[M06-2X] SnSSe in I212121, on the lattice of GeSSe: calculated smallest direct gap = 4.906 eV
[HSE06] trigonal yttrium hafnium nitride Y2HfN3 in P-3m1, no. 164: lowest optical phonon at the zone centre (negative if imaginary) = 109.8 cm⁻¹
[PBEsol] rhombohedral H4PbNCl3 in R3, no. 146: formation energy = -0.85 eV per atom
[PET-OMAD-S (machine-learned potential)] hexagonal La2AgZn3 intermetallic in P-6m2, no. 187 (remark: doubtful: it relaxed to a cell whose proportions differ from the given one's by over 8%): formation energy = -0.34 eV per atom
[r2SCAN] cubic Nb2MoAu intermetallic in Fm-3m, no. 225: density of states within about 0.2 eV of the Fermi level = 0.906 states/eV per atom, mean Fermi velocity = 3.594 10⁵ m/s
[MS-PBEl] LaSc2N in R-3m, on the lattice of YSc2N: density of states within about 0.2 eV of the Fermi level = 1.075 states/eV per atom, mean Fermi velocity = 2.814 10⁵ m/s
[r2SCAN] trigonal cesium lithium indium chloride Cs2LiInCl6 in P-3m1, no. 164, uniaxial strain ∥ [1-100]: +1.5%: energy relative to the unstrained cell = 0.496 meV/atom, uniaxial stress, positive in tension = 0.360 GPa
[SevenNet-l3i5 (machine-learned potential)] trigonal hafnium titanium tin oxide HfTiSnO6 in P312, no. 149: shear modulus (Hill average) = 93.16 GPa, Young's modulus (Hill average) = 240.4 GPa, highest zone-centre vibration of the computed cell = 695.4 cm⁻¹, energy of mixing from Ti2SnO6 and Hf2SnO6 in the P-31m structure = 5.531 meV/atom, Poisson's ratio (Hill average) = 0.290, longitudinal speed of sound in a polycrystal = 6.753 km/s